Compound  Case  Theory  Remark  Cl-Zn ICOHP (avg.), added Cl attached to 2 Zn [eV]  ⟨ICOBI⟩(Cl–Zn), added Cl, CN_Zn = 2
hydroxylated wurtzite ZnO(0001) (5.6 bridging OH/nm²) following adsorption of 7.4 HCl/nm²  in-plane supercell area: 1.08 nm2  r2SCAN+rVV10  a rebuilt layer, which a real surface needn't reach; from a provisional projection; the polar slab has an unscreened field  -1.64  0.24